Formula	Symmetry	System	Method	Remark	Result
GeS	-	neutral Ge vacancy in a sheet, 32-atom cell, Ge-rich	r²SCAN+SOC	doubtful: it includes the strain energy of another functional's geometry	energy of formation 2.03 eV
Fe4CoGa	P4/mmm	(101) surface, 10.8 Å film	PET-OMat-S (machine-learned potential)	-	γ_surf 2.09 J/m^2
TiMo5Al2	R-3m	-	optB86b-vdW	-	electronic density of states near the Fermi level (within about 0.4 eV) 1.135 states/eV per atom
(101̄0)-oriented Au₆GeBi₂ surface	P3̄m1	10.1 Å thick film	MVS	-	WF 4.49 eV
NbBr₂I₂	Immm	sulfur-for-iodine substitution (site 1 of 2), site fraction 1/16	HSE06+D3	-	theoretical maximum bandgap in the neighbourhood of the Fermi energy 1.400 eV; theoretical energy of the lowest unoccupied state relative to the highest occupied state 1.400 eV; total spin magnetic moment of the cell 1 Bohr magnetons; maximum site-projected spin moment 0.385 Bohr magnetons
CoCuPt2NiAl5	Amm2	-	SevenNet-0 (machine-learned potential)	doubtful: it relaxed to a cell whose proportions differ from the given one's by over 8%	E_f -0.70 eV atom⁻¹
Ni₄SnGeS₈	F4̄3m	-	DFT-PBEsol	-	E_f -0.34 eV atom⁻¹
(100)-oriented Sr₂GdO₄ surface	Pbam	6.1 Å thick film	DFT-HSE06	-	magnetization M 0.86 μB per atom
(001)-oriented LaRhIn₂ surface	Cmcm	7.9 Å thick film	DFT-PBEsol	-	γ_surf 1.25 J/m^2
Mo₃MnGa₂C₂	P3m1	neutral missing molybdenum atom (site 1 of 3), 32 atoms per supercell, pure elements as reference	MACE-MPA-0 (machine-learned potential)	-	energy of formation 2.12 eV
ordered Sr₀.₁₂₅Ca₀.₈₇₅	Fm3̄m	barium-for-strontium substitution, site fraction 1/4	MACE-MPA-0 (machine-learned potential)	-	substitution energy 0.08 eV
Zr6IrTe2	P31m	Ti substituting for Zr (14-fold site), 1 in 18	DFT-HSE06	-	electronic density of states near the Fermi level (within about 0.4 eV) 0.491 states/eV per atom